First-principles data

At the DD-PBE0 level, interstitial H in amorphous In-Ga-Zn oxide (In:Ga:Zn = 3:2:1) (174-atom sample no. 2) (remark: a learned potential made the glass; the activation energy is too high, to judge by measurements) shows a migration energy for long-range transport measured from the global-minimum site, charge state +1 of 1.08 eV.

According to HISS, interstitial H in amorphous Ga-Zn-O with an Ga/Zn atomic ratio of 1/1 (independent structural model 8 with 162 atoms) (remark: a learned potential made the glass; the activation energy is too high, to judge by measurements) has a migration energy for long-range transport measured from the global-minimum site, charge state +1 of 1.48 eV.

At the HSE06 (relaxed in HSE06) level, interstitial H in a non-crystalline In-Ga-Zn mixed oxide (In:Ga:Zn = 4:2:3 by moles of metal) (independent structural model 2 with 168 atoms) (remark: a learned potential made the glass; the activation energy is too high, to judge by measurements) shows a migration energy for long-range transport measured from the global-minimum site, charge state +1 of 1.48 eV.

According to HSE06 (relaxed in HSE06), an O vacancy in amorphous InGaZnO4 of low density (5.53 g/cm³) (168-atom sample no. 4) (remark: a learned potential made the glass; not checked against measurements; corrected for the glass's own relaxation) has a migration energy for long-range transport measured from the global-minimum site, charge state +2 of 1.22 eV.

At the HSE level, oxygen vacancy in amorphous gallium–zinc oxide (Ga:Zn atomic ratio 5:1) (independent structural model 8 with 174 atoms) (remark: a learned potential made the glass; not checked against measurements) shows a migration energy for long-range transport measured from the global-minimum site, charge state +2 of 1.81 eV.

At the r²SCAN level, interstitial H in amorphous In-Ga-Zn oxide (In:Ga:Zn = 2:1:2) (161-atom sample no. 2) (remark: a learned potential made the glass; the activation energy is too high, to judge by measurements) shows a migration energy for long-range transport measured from the global-minimum site, charge state +1 of 1.46 eV.

At the HSE06 (relaxed in HSE06) level, interstitial H in a non-crystalline In-Ga-Zn mixed oxide (In:Ga:Zn = 10:1:1 by moles of metal) (independent structural model 4 with 177 atoms) (remark: a learned potential made the glass; the activation energy is too high, to judge by measurements) shows a migration energy for long-range transport measured from the global-minimum site, charge state +1 of 1.49 eV.

According to HSE, interstitial H in amorphous In-Ga-O with an In/Ga atomic ratio of 2/1 (independent structural model 3 with 180 atoms) (remark: a learned potential made the glass; the activation energy is too high, to judge by measurements) has a migration energy for long-range transport measured from the global-minimum site, charge state +1 of 1.53 eV.

At the HISS level, O-vacancy defect in a-In-Ga-Zn-O of metal composition In:Ga:Zn = 3:1:2 (atomic) (independent structural model 7 with 168 atoms) (remark: a learned potential made the glass; not checked against measurements; the highest saddle's energy is only estimated) shows a migration energy for long-range transport measured from the global-minimum site, charge state +2 of 1.99 eV.

At the HSE06 (relaxed in HSE06) level, oxygen vacancy in amorphous gallium–zinc oxide (Ga:Zn atomic ratio 1:5) (independent structural model 5 with 150 atoms) (remark: a learned potential made the glass; not checked against measurements) shows a migration energy for long-range transport measured from the global-minimum site, charge state +2 of 1.53 eV.

According to r²SCAN, H interstitial in amorphous Ga2O3 (independent structural model 7 with 180 atoms) (remark: a learned potential made the glass; the activation energy is too high, to judge by measurements) has a migration energy for long-range transport measured from the global-minimum site, charge state +1 of 1.25 eV.

According to r²SCAN, interstitial H in amorphous In-Zn-O with an In/Zn atomic ratio of 5/1 (independent structural model 5 with 174 atoms) (remark: a learned potential made the glass; the activation energy is too high, to judge by measurements) has a migration energy for long-range transport measured from the global-minimum site, charge state +1 of 1.43 eV.

At the HSE level, interstitial H in amorphous In-Ga-Zn oxide (In:Ga:Zn = 3:1:1) (168-atom sample no. 2) (remark: a learned potential made the glass; the activation energy is too high, to judge by measurements; the highest saddle's energy is only estimated) shows a migration energy for long-range transport measured from the global-minimum site, charge state +1 of 1.46 eV.

According to r²SCAN, an O vacancy in amorphous In2O3 (180-atom sample no. 5) (remark: a learned potential made the glass; not checked against measurements) has a migration energy for long-range transport measured from the global-minimum site, charge state +2 of 1.14 eV.

According to HISS, O-vacancy defect in a-In-Ga-Zn-O of metal composition In:Ga:Zn = 2:3:1 (atomic) (independent structural model 5 with 174 atoms) (remark: a learned potential made the glass; not checked against measurements) has a migration energy for long-range transport measured from the global-minimum site, charge state +2 of 1.79 eV.

At the HSE level, oxygen vacancy in amorphous gallium–zinc oxide (Ga:Zn atomic ratio 1:2) (independent structural model 2 with 156 atoms) (remark: a learned potential made the glass; not checked against measurements; corrected for the glass's own relaxation) shows a migration energy for long-range transport measured from the global-minimum site, charge state +2 of 1.80 eV.

At the HISS level, O-vacancy defect in a-In-Ga-Zn-O of metal composition In:Ga:Zn = 1:1:4 (atomic) (independent structural model 5 with 156 atoms) (remark: a learned potential made the glass; not checked against measurements; the highest saddle's energy is only estimated; corrected for the glass's own relaxation) shows a migration energy for long-range transport measured from the global-minimum site, charge state +2 of 1.56 eV.

According to r²SCAN, O-vacancy defect in a-In-Ga-Zn-O of metal composition In:Ga:Zn = 1:3:6 (atomic) (independent structural model 6 with 154 atoms) (remark: a learned potential made the glass; not checked against measurements; corrected for the glass's own relaxation) has a migration energy for long-range transport measured from the global-minimum site, charge state +2 of 1.40 eV.

At the HSE level, interstitial H in amorphous In-Zn-O with an In/Zn atomic ratio of 1/1 (independent structural model 4 with 162 atoms) (remark: a learned potential made the glass; the activation energy is too high, to judge by measurements; corrected for the glass's own relaxation) shows a migration energy for long-range transport measured from the global-minimum site, charge state +1 of 1.49 eV.

According to DD-PBE0, an O vacancy in amorphous In-Zn oxide (In:Zn = 1:2) (156-atom sample no. 7) (remark: a learned potential made the glass; not checked against measurements; the highest saddle's energy is only estimated) has a migration energy for long-range transport measured from the global-minimum site, charge state +2 of 1.22 eV.

According to HISS, interstitial H in amorphous In-Zn-O with an In/Zn atomic ratio of 1/5 (independent structural model 4 with 150 atoms) (remark: a learned potential made the glass; the activation energy is too high, to judge by measurements) has a migration energy for long-range transport measured from the global-minimum site, charge state +1 of 1.23 eV.

According to HISS, interstitial H in a non-crystalline In-Ga-Zn mixed oxide (In:Ga:Zn = 1:3:2 by moles of metal) (independent structural model 8 with 168 atoms) (remark: a learned potential made the glass; the activation energy is too high, to judge by measurements) has a migration energy for long-range transport measured from the global-minimum site, charge state +1 of 1.45 eV.

According to r²SCAN, interstitial H in amorphous In-Ga-Zn oxide (In:Ga:Zn = 1:4:1) (174-atom sample no. 3) (remark: a learned potential made the glass; the activation energy is too high, to judge by measurements) has a migration energy for long-range transport measured from the global-minimum site, charge state +1 of 1.35 eV.

According to r²SCAN, interstitial H in a non-crystalline In-Ga-Zn mixed oxide (In:Ga:Zn = 1:1:2 by moles of metal) (independent structural model 2 with 162 atoms) (remark: a learned potential made the glass; the activation energy is too high, to judge by measurements) has a migration energy for long-range transport measured from the global-minimum site, charge state +1 of 0.98 eV.

According to HSE06 (relaxed in HSE06), oxygen vacancy in amorphous indium–gallium oxide (In:Ga atomic ratio 1:2) (independent structural model 3 with 180 atoms) (remark: a learned potential made the glass; not checked against measurements) has a migration energy for long-range transport measured from the global-minimum site, charge state +2 of 1.14 eV.

At the HSE06 (relaxed in HSE06) level, interstitial H in amorphous In-Zn oxide (In:Zn = 1:3) (153-atom sample no. 2) (remark: a learned potential made the glass; the activation energy is too high, to judge by measurements) shows a migration energy for long-range transport measured from the global-minimum site, charge state +1 of 1.52 eV.

At the r²SCAN level, interstitial H in a non-crystalline In-Ga-Zn mixed oxide (In:Ga:Zn = 5:1:6 by moles of metal) (independent structural model 3 with 162 atoms) (remark: a learned potential made the glass; the activation energy is too high, to judge by measurements) shows a migration energy for long-range transport measured from the global-minimum site, charge state +1 of 1.36 eV.

According to DD-PBE0, interstitial H in a non-crystalline In-Ga-Zn mixed oxide (In:Ga:Zn = 1:2:1 by moles of metal) (independent structural model 3 with 171 atoms) (remark: a learned potential made the glass; the activation energy is too high, to judge by measurements) has a migration energy for long-range transport measured from the global-minimum site, charge state +1 of 1.43 eV.

According to DD-PBE0, interstitial H in amorphous In-Ga-O with an In/Ga atomic ratio of 3/1 (independent structural model 1 with 180 atoms) (remark: a learned potential made the glass; the activation energy is too high, to judge by measurements) has a migration energy for long-range transport measured from the global-minimum site, charge state +1 of 1.33 eV.

At the r²SCAN level, O-vacancy defect in a-In-Ga-Zn-O of metal composition In:Ga:Zn = 2:1:3 (atomic) (independent structural model 6 with 162 atoms) (remark: a learned potential made the glass; not checked against measurements) shows a migration energy for long-range transport measured from the global-minimum site, charge state +2 of 1.18 eV.

According to HISS, oxygen vacancy in amorphous gallium–zinc oxide (Ga:Zn atomic ratio 2:1) (independent structural model 6 with 168 atoms) (remark: a learned potential made the glass; not checked against measurements; the highest saddle's energy is only estimated) has a migration energy for long-range transport measured from the global-minimum site, charge state +2 of 1.53 eV.